Computed values

compound	system	theory	remark	log10 of the uptake rate ratio of Ru(0001) to SiO2 at 150 °C	log10 of the uptake rate ratio of Ru(0001) to SiO2 at 250 °C
bare Ru(0001) versus amorphous SiO2 with 4.1 OH per nm²	initial uptake of dicarbonyl(cyclopentadienyl)(ethyl)ruthenium after the inhibitor (dimethylamino)trimethylsilane (100 Pa; a layer with a one-molecule gap in each cell wherever it stays), precursor at 10 Pa	transition-state theory on r2SCAN+rVV10 (no better than guessing on published processes)	this method missed its lab check on sticking probabilities; first steps on ideal surfaces, not a film's selectivity; one patch of a glass that a learned potential made; the slab has a lower form; this approach missed its lab check on selectivity; uptake on Ru(0001) may be too high; uptake on SiO2 may be too high	19.6	16.3